{"formula": "AlKLa4O12Ti2 (001)", "sg": "P4/mmm, tetragonal", "xc": "r²SCAN", "ionization potential [eV]": 5.54}
{"formula": "Cs13Fe17O32", "sg": "I-4, tetragonal", "xc": "r2SCAN+U", "magnetic moment [μB/atom]": 1.34}